Computed values

Within DFT-HSE06, Gd on Al's site in alpha-Al2O3 [R-3c] (remark: a charge may not be stable) is found to have a FWHM at room temperature of the luminescence from electron capture by a centre of charge +1 of 0.90 eV.

Within DFT-HSE06, an Au-on-Zr substitution in monoclinic ZrO2 (remark: a charge may not be stable) is found to have an emission FWHM at room temperature for hole capture in charge state -2 of 0.74 eV.

Within DFT-HSE06, a C-on-Al substitution in monoclinic ordered Ga0.125Al0.875N [Cm] (ordered compound, not a random alloy, Wyckoff site 4b, 4 × N at d_avg = 1.89 Å) (remark: this method missed its lab check on levels) is found to have an emission FWHM at room temperature for hole capture in charge state 0 of 0.76 eV.

Within DFT-HSE06, a F-on-O substitution in rutile (TiO2) (remark: this method missed its lab check on levels) is found to have an emission FWHM at room temperature for hole capture in charge state 0 of 0.69 eV.

Within DFT-HSE06, an As-on-F substitution in rhombohedral AlF3 is found to have an emission FWHM at room temperature for hole capture in charge state 0 of 0.80 eV.

An interstitial Ru atom in B4 ZnO was studied in DD-RSH-CAM (remark: a lower state may be missing; this method missed its lab check on levels), where its FWHM at room temperature of the luminescence from electron capture by a centre of charge +3 equals 0.63 eV.

Within DD-RSH-CAM, an interstitial Ag atom in orthorhombic Si2ON2 [Cmc2_1] (remark: a lower state may be missing; the carriers may be the host's own; a charge may not be stable; this method missed its lab check on levels) is found to have an emission FWHM at room temperature for hole capture in charge state 0 of 0.70 eV.

A Nb-on-Hf substitution in polar orthorhombic HfO2 [Pca2_1] was studied in DFT-HSE06 (remark: this method missed its lab check on levels), where its emission FWHM at room temperature for hole capture in charge state 0 equals 0.67 eV.

Within DD-RSH-CAM, Sn on B's site in BN [F-43m] (remark: this method missed its lab check on levels) is found to have an emission FWHM at room temperature for hole capture in charge state 0 of 0.65 eV.

Mo on Ti's site in cubic SrTiO3 [Pm-3m] was studied in DFT-HSE06 (remark: a charge may not be stable), where its emission FWHM at room temperature for hole capture in charge state +1 equals 0.72 eV.

Within DFT-HSE06, B on C's site in Si2CN4 [Aea2] (remark: not checked against measurements) is found to have a FWHM at room temperature of the luminescence from electron capture by a centre of charge 0 of 0.65 eV.

A Pb-on-C substitution in 3C-SiC [F-43m] was studied in DFT-HSE06, where its FWHM at room temperature of the luminescence from electron capture by a centre of charge +1 equals 0.43 eV.